First-principles data

InAl₅N₂As₄ (Pmm2) by SCAN (remark: doubtful: it includes the strain energy of another functional's geometry) => formation energy -0.52 eV/atom